* alpha-alumina, aluminum vacancy neighboring calcium incorporated on the aluminum sublattice (VAl–CaAl), charge -3, spin 1/2, about C1 symmetry, nucleus: Al with 6 O at 1.79 to 1.99 Å, 1.79 Å from the atom with the most spin: HSE06 hybrid DFT (remark: the isotropic part lacks core polarization) ²⁷Al principal hyperfine constant A_ii (smallest in magnitude) -15.6 MHz, ²⁷Al principal hyperfine constant A_ii (middle in magnitude) -20.0 MHz, largest-magnitude principal component of A(²⁷Al) -20.5 MHz
* w-aluminum nitride, nitrogen vacancy neighboring lithium incorporated on the aluminum sublattice (VN–LiAl), charge +2, spin 1/2, about Cs symmetry, nucleus: Al with 4 N at 1.86 to 1.90 Å, 1.9 Å from the atom with the most spin, mean of 2 alike: HSE06 hybrid DFT (remark: the isotropic part lacks core polarization) ²⁷Al principal hyperfine constant A_ii (smallest in magnitude) -24.1 MHz, ²⁷Al principal hyperfine constant A_ii (middle in magnitude) -26.7 MHz, largest-magnitude principal component of A(²⁷Al) -27.7 MHz